DFT results

gaseous guan⁻, singlet, anion of: the neutral radical of the N,N'-diisopropyl-2-dimethylamidoguanidinato ligand / ωB97X-D3(BJ) / lowest sum of Hirshfeld atomic charges over one CH₃ group -0.07 e / highest Hirshfeld charge on any CH₃ group 0.03 e / lowest sum of Hirshfeld atomic charges over one CH group -0.03 e / highest Hirshfeld charge on any CH group -0.02 e / minimum Hirshfeld charge on a single N atom -0.32 e / most positive Hirshfeld charge on a single N atom -0.17 e
gaseous NtBu⁻, doublet, anion of: tert-butylnitrene / ωB97X-D3(BJ) / lowest sum of Hirshfeld atomic charges over one CH₃ group -0.13 e / highest Hirshfeld charge on any CH₃ group -0.08 e / Hirshfeld partial charge on the carbon bearing no hydrogen -0.10 e / Hirshfeld charge on N -0.58 e / minimum Hirshfeld spin population on a single CH₃ group 0.01 / maximum Hirshfeld α − β electron population of any one CH₃ group 0.07
gaseous StBu, name: tert-butanethiyl radical / ωB97X-D3(BJ) / lowest sum of Hirshfeld atomic charges over one CH₃ group 0.01 e / highest Hirshfeld charge on any CH₃ group 0.03 e / Hirshfeld partial charge on the carbon bearing no hydrogen -0.02 e / Hirshfeld charge on S -0.04 e / minimum Hirshfeld spin population on a single CH₃ group 0.01 / maximum Hirshfeld α − β electron population of any one CH₃ group 0.05
gaseous Me-amd, name: the neutral radical of the N,N'-dimethylacetamidinato ligand / ωB97X-D3(BJ) / lowest sum of Hirshfeld atomic charges over one CH₃ group 0.05 e / highest Hirshfeld charge on any CH₃ group 0.09 e / Hirshfeld atomic charge of each N -0.16 e / Hirshfeld partial charge on the carbon bearing no hydrogen 0.09 e / minimum Hirshfeld spin population on a single CH₃ group -0.02 / maximum Hirshfeld α − β electron population of any one CH₃ group 0.08
gaseous HiPr-amd⁺, doublet, cation of: N,N'-diisopropylacetamidine / ωB97X-D3(BJ) / lowest sum of Hirshfeld atomic charges over one CH₃ group 0.07 e / highest Hirshfeld charge on any CH₃ group 0.19 e / Hirshfeld partial charge on the carbon bearing no hydrogen 0.18 e / Hirshfeld partial charge on the nitrogen bearing no hydrogen -0.04 e / charge on each CH unit by Hirshfeld partitioning 0.08 e / Hirshfeld charge summed over the atoms of the NH moiety 0.14 e